{"formula": "tetragonal Ti4TaCo3", "sg": "P4/mmm, No. 123", "xc": "PBEsol", "E_f [eV/atom]": -0.30}
{"formula": "monoclinic Nb4Ge3Sn", "sg": "Pm, No. 6", "xc": "PET-OMAD-S (machine-learned potential)", "volume per atom [A^3/atom]": 18.6}